DFT results

When Y on Ge's site in Ge4SeS3 in P-1 (an ordered alloy, on the 2i site with 3 S neighbours at a mean 2.44 Å) is calculated with DD-RSH-CAM, the d_min(Y–S), q = +1 is 2.71 Å and the off-centre displacement of the Y atom at charge +1 is 0.45 Å.